DFT results

gaseous TeH(iPr)⁻, doublet, in loosely held pieces, anion of: hydrido(isopropyl)tellurium | ωB97X-D3(BJ) | minimum interatomic separation between Te and H 1.661 Å